Q: What does a collision-limit estimate on ωB97M-V//PBE0-D3(BJ) give for the gas-phase reaction TiCl3I → TiCl2I + Cl (remark: not checked against measurements; unsure, as CCSD(T) disagrees)?
A: The log10 of an upper bound on the high-pressure rate constant in s⁻¹ (200 °C) is -21.3, the log10 of an upper bound on the high-pressure rate constant in s⁻¹ (300 °C) is -14.6 and the log10 of an upper bound on the high-pressure rate constant in s⁻¹ (400 °C) is -9.9.

Task: estimate the LAK on r2SCAN geometries result for an In atom (bonded to 5 O; 3.03 Å from the defect) at interstitial H (charge +1; as a hydroxyl; nearest metals Zn at 2.5 Å, In at 2.7 Å, In at 2.7 Å, In at 2.7 Å and Zn at 2.9 Å) in amorphous In-Ga-Zn-O (In:Ga:Zn = 2:1:3) (remark: such values missed their lab check, which had only other elements; a learned potential made the glass; includes a lasting rearrangement of the glass).
Answer: quadrupole coupling C_Q of ¹¹⁵In 227 MHz

Q: What does scalar-relativistic r2SCAN give for a neutral Ti atom interacting with a neutral Hg atom in vacuum (different orbitals for different spins, lowest state found)?
A: The net number of unpaired spins (2.2 Å apart) is 4, the net number of unpaired spins (2.4 Å apart) is 4 and the net number of unpaired spins (2.6 Å apart) is 4.

Task: estimate the r2SCAN+rVV10 result for the reaction Zn(CH3COO)2* + 2 H* (on O) → Zn vacancy holding 2 H + Zn(CH3COO)2(g) at a top Zn atom (originally bonded to 3 O) on bare wurtzite ZnO(10-10) (1.34 nm² cell) (remark: not checked against measurements; a state may be metastable).
Answer: desorption energy of the etch product 3.77 eV

Task: estimate the HSE06 on r2SCAN geometries result for a Ga atom (bonded to 4 O; 3.01 Å from the defect) at interstitial H (charge -1; as H on metal; nearest metals Zn at 1.7 Å, Zn at 1.8 Å, Ga at 3.0 Å, Ga at 3.0 Å and Zn at 3.2 Å) in am-InGaZnO$_{4}$ (remark: such values missed their lab check; a learned potential made the glass; usually not the lowest form at this charge).
Answer: quadrupole coupling C_Q of ⁷¹Ga -23.9 MHz

Q: What does r²SCAN give for Pt_W substitutional defect in amorphous W$_{2}$N (averaged over sites) (remark: not checked against measurements; a learned potential made the glass; some hops end in hardly any well; sites were chosen for an easy hop of the host's atom)?
A: The barrier to hop into a neighbouring W vacancy is 1.16 eV.

Q: What does r²SCAN give for a Ga atom (with a share of the trapped electrons; neighbours O at 1.88, 1.92 and 1.92 Å; nearest metal Ga at 2.56 Å; 1.55 Å from the defect) at an O vacancy (charge 0; the missing O was bonded to 1 In and 2 Ga; nearest metals Ga at 1.5 Å, Ga at 1.6 Å, In at 2.3 Å, Zn at 3.1 Å and Ga at 3.4 Å) in amorphous In-Ga-Zn oxide (In:Ga:Zn = 1:1:2) (remark: a learned potential made the glass)?
A: The gain of s electrons in the atom's sphere (relative to the same atom without the defect) is 0.09.

Q: What does CCSD(T)//ωB97X-D3(BJ) give for the gas-phase ligand exchange TiI4 + AlH(CH3)2 → TiHI3 + Al(CH3)2I (remark: not checked against measurements)?
A: The reaction enthalpy at 298 K is 18.2 kJ/mol.